{"compound": "antiperovskite Ca3SnO", "space_group": "Pm-3m", "system": "Sn 3d5/2 core level", "method": "HSE", "BE relative to the VBM [eV]": 481.68}
{"compound": "orthorhombic Bi2 Ge1 O5", "space_group": "Cmc21", "system": "at 300 K", "method": "r²SCAN", "size of cubic forces relative to harmonic forces in per cent for classical thermal motion": 15, "4ph percentage of the scattering rate of heat-carrying modes": 19, "coherence contribution to lattice thermal conductivity in percent": 26}
{"compound": "rhombohedral Cs1 Ho1 S2", "space_group": "R-3m", "system": "hole-type charge carriers", "method": "HSE", "peak thermoelectric power factor per relaxation time at 300 K [×10¹⁰ W/(m K² s)]": 11, "peak thermoelectric power factor per relaxation time at 600 K [×10¹⁰ W/(m K² s)]": 33, "peak thermoelectric power factor per relaxation time at 900 K [×10¹⁰ W/(m K² s)]": 58}
{"compound": "triclinic In1 Mg2 O6 W1", "space_group": "P1", "method": "r2SCAN+U", "remark": "without LO-TO splitting", "ω_max(Γ) [cm-1]": 771}
{"compound": "Gd2Si2O7", "space_group": "P21/c", "method": "r²SCAN", "u_rms(Gd) along a at 298 K [Å]": 0.085, "square root of the b-axis mean-square displacement of Gd at 298 K [Å]": 0.066, "root-mean-square displacement of gadolinium along the c axis at 298 K [Å]": 0.069, "u_rms(Si) along a at 298 K [Å]": 0.064, "square root of the b-axis mean-square displacement of Si at 298 K [Å]": 0.067, "root-mean-square displacement of silicon along the c axis at 298 K [Å]": 0.070}
{"compound": "tetragonal Ag1 Er1 Te2", "space_group": "P-421m", "method": "r2SCAN+rVV10", "vibrational contribution to the free energy at 50 K [meV/atom]": 16, "vibrational contribution to the free energy at 100 K [meV/atom]": 7, "vibrational contribution to the free energy at 200 K [meV/atom]": -25, "vibrational contribution to the free energy at 298 K [meV/atom]": -69, "vibrational contribution to the free energy at 600 K [meV/atom]": -249, "vibrational contribution to the free energy at 1000 K [meV/atom]": -547}
{"compound": "Sm2TiO5", "space_group": "Pnma", "method": "r²SCAN", "minimum titanium–oxygen bond distance d_min [Å]": 1.77, "minimum samarium–oxygen bond distance d_min [Å]": 2.33}
{"compound": "RbAsF6", "space_group": "R-3", "method": "r²SCAN", "heat capacity per unit mass at constant volume and 298 K [kJ/(kg K)]": 0.577}
{"compound": "monoclinic Co3 Sn4", "space_group": "C2/m", "method": "r²SCAN", "remark": "In frozen waves, with the same functional and other k-points, the mode nearest to the one at 65 cm⁻¹ lies at 87, so that frequency is doubtful", "pressure coefficient of the highest-frequency mode [cm-1/GPa]": 3.6, "Grüneisen constant of the highest-frequency vibration": 1.35, "bulk modulus B [GPa]": 97}
{"compound": "rock-salt DySb", "method": "HSE", "intrinsic carrier concentration at 300 K [per cm³]": 4.3e+20, "intrinsic carrier concentration at 600 K [per cm³]": 4.4e+20, "intrinsic carrier concentration at 900 K [per cm³]": 4.6e+20}
{"compound": "orthorhombic Cu3 S2 Te2 V1", "space_group": "Cmm2", "system": "hole-type charge carriers", "method": "r2SCAN + spin-orbit coupling", "remark": "The undoped crystal's own electrons and holes change the coefficient by 10 μV/K or more up to 10¹⁸ per cm³ at 600 K and up to 10¹⁹ at 900 K, and the second set's often at heavier doping and lower temperature too. Those values hang on the gap, and on giving electrons and holes the same relaxation time. r2SCAN usually makes a gap too narrow", "largest ratio of power factor to scattering time at 300 K with a thermopower of at least 100 μV/K in magnitude [×10¹⁰ W/(m K² s)]": 2.8, "largest ratio of power factor to scattering time at 600 K with a thermopower of at least 100 μV/K in magnitude [×10¹⁰ W/(m K² s)]": 20}
{"compound": "monoclinic Hf1 O6 V2", "space_group": "C2/m", "system": "at 600 K", "method": "r2SCAN+U", "size of cubic forces relative to harmonic forces in per cent for classical thermal motion": 21, "4ph percentage of the scattering rate of heat-carrying modes": 17, "coherence contribution to lattice thermal conductivity in percent": 15}